1. Co4Pt2Cu3Ni3 (space group Pmm2), 1 + 1 superlattice: EAM (force field) compression modulus 177 GPa
2. Ag2AuPt (space group R-3m), superlattice with 1/1 periodicity: r2SCAN meta-GGA atomic volume 17 Å^3/atom
3. GaNiPt2 (space group I4/mmm): SevenNet-l3i5 (machine-learned potential) atomic volume 14 Å^3/atom
4. Au3Cu3Pt2 (space group P2/m), superlattice with 1/1 periodicity: r2SCAN meta-GGA crystallographic density Dx 16.46 g/cm³, mean nearest-neighbour distance 2.681 Å, lattice parameter a 4.694 Å, b lattice parameter 2.788 Å, cell parameter along the c axis 9.279 Å, β (conventional cell) 103.2 °